Calculations on wurtzite GaN containing 16.7 at.% lanthanum relative to total cations ((0001) thin film, in-plane biaxial strain -1%, one Ga₄₀La₈N₄₈ quasirandom supercell, homogeneous ferroelectric switching along the path through the planar h-BN-like configuration) with r2SCAN (remark: not checked against measurements) yield a ferroelectric switching energy barrier of 448.8 meV per formula unit, a reaction energy of polarization switching, E_final − E_initial, without dopant rearrangement of 10.5 meV per formula unit and a ferroelectric polarization P_s along c, half of the total reversal 2P_s of 123.7 μC/cm².